First-principles data

GGA-PBEsol gives F in an interstitial position in diamond (C) (net charge +1 e) (remark: from a small supercell, whose images affect the defect strongly) a radial distance R of the 2 nearest C atoms from F of 1.34 Å and a 3rd to 4th shortest F–C interatomic distance of 1.89 Å.